Calculations on a two-dimensional crystal of TaVCSe₂ with GAM (remark: doubtful) yield an E_vac − E_F of 4.6 eV.
Calculations on the (110) surface of Mg3Sc4Ru (space group P4/mmm) (9.1 Å film) with r2SCAN yield an E_vac − E_F of 3.5 eV.
With HSE06, we obtain for a (100) slab of Ru₅Nb₃Ti₂ (space group C2/m) (slab thickness = 6.5 Å) an E_vac − E_F of 3.6 eV.
Calculations on the (11-20) surface of Ta3AsP2 (space group P-6m2) (9.9 Å film) with HISS yield an E_vac − E_F of 4.3 eV.
With r2SCAN, we obtain for the (001) surface of Au6CuIn2 (space group P42/mnm) (4.0 Å film) (remark: doubtful) an E_vac − E_F of 4.0 eV.
Calculations on a (10-11) film of Ba2Sr7 (about 10 Å thick ({811} on the underlying cubic axes), with Y for the outermost Sr) with optB88-vdW yield an E_vac − E_F of 2.6 eV.
Calculations on the (10-10) surface of Sc3PtZn3Si2 (space group P-62m) (22.5 Å film) with r2SCAN+SOC yield an E_vac − E_F of 3.3 eV.
Calculations on a (001) slab of AgPt₂ (space group P2₁/m) (slab thickness = 8.3 Å) with LDA yield an E_vac − E_F of 5.1 eV.